| Compound | Space group | System | Method | Remark | Result |
|---|---|---|---|---|---|
| 4H-carborundum | - | Li-for-Si substitution, 4H, Si(k) site, neutral charge state, 3 unpaired electrons, defect concentration 1×10²⁰ cm⁻³ | PBEsol (partly with r2SCAN force constants) + T-matrix and Boltzmann transport | the same calculation in r2SCAN missed its lab check; leaves out scattering by the defect's spin or reorientation; the change in the bonds probably reaches beyond the atoms calculated; from a small supercell, whose images affect the defect strongly | average phonon-defect scattering rate at 2 THz due to force-constant changes only 0.79 ns⁻¹; average phonon-defect scattering rate at 3 THz due to force-constant changes only 5.2 ns⁻¹; average phonon-defect scattering rate at 4 THz due to force-constant changes only 90 ns⁻¹; average phonon-defect scattering rate at 6 THz due to force-constant changes only 78 ns⁻¹; average phonon-defect scattering rate at 8 THz due to force-constant changes only 150 ns⁻¹; average phonon-defect scattering rate at 12 THz due to force-constant changes only 140 ns⁻¹ |
| beta-gallia | C2/m | Hf-for-Ga substitution, octahedral Ga site, +1 charge state, free-carrier scattering neglected, defect concentration 1×10²⁰ cm⁻³ | r2SCAN + T-matrix and Boltzmann transport | this method missed its lab check on dopants that give free carriers; the defect's scattering is probably a little low | average phonon-defect scattering rate at 1.5 THz due to force-constant changes only 0.47 ns⁻¹; average phonon-defect scattering rate at 2 THz due to force-constant changes only 2.3 ns⁻¹; average phonon-defect scattering rate at 3 THz due to force-constant changes only 27 ns⁻¹; average phonon-defect scattering rate at 4 THz due to force-constant changes only 52 ns⁻¹; average phonon-defect scattering rate at 6 THz due to force-constant changes only 33 ns⁻¹ |
| zinc monoxide | - | Sb-for-Zn substitution, 1×10²⁰ cm⁻³ of defects in the +1 charge state, neglecting phonon-carrier scattering | r2SCAN + T-matrix and Boltzmann transport | this method missed its lab check on dopants that give free carriers; the defect's scattering is probably a little low; the longest shear waves are probably too slow | average phonon-defect scattering rate at 0.5 THz due to force-constant changes only 0.59 ns⁻¹; average phonon-defect scattering rate at 1 THz due to force-constant changes only 11 ns⁻¹ |
| magnesium monoxide | - | N-for-O substitution, 1×10²⁰ cm⁻³ of defects in the -1 charge state, neglecting phonon-carrier scattering | PBEsol (partly with r2SCAN force constants) + T-matrix and Boltzmann transport | the same calculation in r2SCAN missed its lab check on dopants that give free carriers; the defect's scattering is probably a little low | average phonon-defect scattering rate at 2 THz due to force-constant changes only 0.0083 ns⁻¹; average phonon-defect scattering rate at 3 THz due to force-constant changes only 0.13 ns⁻¹; average phonon-defect scattering rate at 4 THz due to force-constant changes only 0.76 ns⁻¹; average phonon-defect scattering rate at 6 THz due to force-constant changes only 7.3 ns⁻¹; average phonon-defect scattering rate at 8 THz due to force-constant changes only 35 ns⁻¹; average phonon-defect scattering rate at 12 THz due to force-constant changes only 74 ns⁻¹ |
| IGZO | R3m | Au-for-Zn substitution, ordered model, q = +1, n_def = 1×10²⁰ cm⁻³, without phonon-carrier scattering | PBEsol (partly with r2SCAN force constants) + T-matrix and Boltzmann transport | the same calculation in r2SCAN missed its lab check on dopants that give free carriers; the defect's scattering is probably a little low; the real, disordered material conducts heat much less well | average phonon-defect scattering rate at 0.5 THz due to force-constant changes only 0.021 ns⁻¹; average phonon-defect scattering rate at 1 THz due to force-constant changes only 0.32 ns⁻¹; average phonon-defect scattering rate at 1.5 THz due to force-constant changes only 1.9 ns⁻¹; average phonon-defect scattering rate at 2 THz due to force-constant changes only 7.1 ns⁻¹; average phonon-defect scattering rate at 3 THz due to force-constant changes only 55 ns⁻¹; average phonon-defect scattering rate at 4 THz due to force-constant changes only 55 ns⁻¹ |
| C | Fd-3m | B on C's site, charge -1, no free-carrier scattering, 1e20 defects/cm³ | r2SCAN + T-matrix and Boltzmann transport | this method missed its lab check on dopants that give free carriers | average phonon-defect scattering rate at 4 THz due to force-constant changes only 0.0051 ns⁻¹; average phonon-defect scattering rate at 6 THz due to force-constant changes only 0.027 ns⁻¹; average phonon-defect scattering rate at 8 THz due to force-constant changes only 0.089 ns⁻¹; average phonon-defect scattering rate at 12 THz due to force-constant changes only 0.56 ns⁻¹; average phonon-defect scattering rate at 16 THz due to force-constant changes only 4.2 ns⁻¹; average phonon-defect scattering rate at 24 THz due to force-constant changes only 12 ns⁻¹ |
| diamond cubic Si | Fd-3m | Sn on Si's site, neutral, 1e20 defects/cm³ | r2SCAN + T-matrix and Boltzmann transport | this method missed its lab check | average phonon-defect scattering rate at 1 THz due to force-constant changes only 0.0055 ns⁻¹; average phonon-defect scattering rate at 1.5 THz due to force-constant changes only 0.029 ns⁻¹; average phonon-defect scattering rate at 2 THz due to force-constant changes only 0.11 ns⁻¹; average phonon-defect scattering rate at 3 THz due to force-constant changes only 1.5 ns⁻¹; average phonon-defect scattering rate at 4 THz due to force-constant changes only 21 ns⁻¹; average phonon-defect scattering rate at 6 THz due to force-constant changes only 20 ns⁻¹ |
| wurtzite AlN | P63mc | Cl on N's site, charge +2, no free-carrier scattering, 1e20 defects/cm³ | r2SCAN + T-matrix and Boltzmann transport | this method missed its lab check on dopants that give free carriers; the defect's scattering is probably a little low | average phonon-defect scattering rate at 2 THz due to force-constant changes only 0.18 ns⁻¹; average phonon-defect scattering rate at 3 THz due to force-constant changes only 1.2 ns⁻¹; average phonon-defect scattering rate at 4 THz due to force-constant changes only 5.6 ns⁻¹; average phonon-defect scattering rate at 6 THz due to force-constant changes only 94 ns⁻¹; average phonon-defect scattering rate at 8 THz due to force-constant changes only 130 ns⁻¹; average phonon-defect scattering rate at 12 THz due to force-constant changes only 120 ns⁻¹ |
| c-boron nitride | - | Ni-for-B substitution, neutral charge state, spin moment 3 μB, defect density 1×10²⁰ cm⁻³ | HSE06 (partly with r2SCAN force constants) + T-matrix and Boltzmann transport | the same calculation in r2SCAN missed its lab check; leaves out scattering by the defect's spin or reorientation; from a small supercell, whose images affect the defect strongly | average phonon-defect scattering rate at 3 THz due to force-constant changes only 0.073 ns⁻¹; average phonon-defect scattering rate at 4 THz due to force-constant changes only 0.24 ns⁻¹; average phonon-defect scattering rate at 6 THz due to force-constant changes only 1.5 ns⁻¹; average phonon-defect scattering rate at 8 THz due to force-constant changes only 6.3 ns⁻¹; average phonon-defect scattering rate at 12 THz due to force-constant changes only 98 ns⁻¹; average phonon-defect scattering rate at 16 THz due to force-constant changes only 120 ns⁻¹ |
| bixbyite indium sesquioxide | - | Fe-for-In substitution, In site with S6 symmetry, neutral charge state, 5 unpaired electrons, defect concentration 1×10²⁰ cm⁻³ | PBEsol (partly with r2SCAN force constants) + T-matrix and Boltzmann transport | the same calculation in r2SCAN missed its lab check; leaves out scattering by the defect's spin or reorientation | average phonon-defect scattering rate at 0.5 THz due to force-constant changes only 0.0030 ns⁻¹; average phonon-defect scattering rate at 1 THz due to force-constant changes only 0.049 ns⁻¹; average phonon-defect scattering rate at 1.5 THz due to force-constant changes only 0.26 ns⁻¹; average phonon-defect scattering rate at 2 THz due to force-constant changes only 1.1 ns⁻¹; average phonon-defect scattering rate at 3 THz due to force-constant changes only 29 ns⁻¹; average phonon-defect scattering rate at 4 THz due to force-constant changes only 37 ns⁻¹ |
| cubic boron monoarsenide | F-43m | Ge-for-B substitution, 1×10²⁰ cm⁻³ of defects in the +1 charge state, neglecting phonon-carrier scattering | r2SCAN + T-matrix and Boltzmann transport | this method missed its lab check on dopants that give free carriers | average phonon-defect scattering rate at 1.5 THz due to force-constant changes only 0.046 ns⁻¹; average phonon-defect scattering rate at 2 THz due to force-constant changes only 0.16 ns⁻¹; average phonon-defect scattering rate at 3 THz due to force-constant changes only 1.3 ns⁻¹; average phonon-defect scattering rate at 4 THz due to force-constant changes only 14 ns⁻¹; average phonon-defect scattering rate at 6 THz due to force-constant changes only 39 ns⁻¹; average phonon-defect scattering rate at 8 THz due to force-constant changes only 15 ns⁻¹ |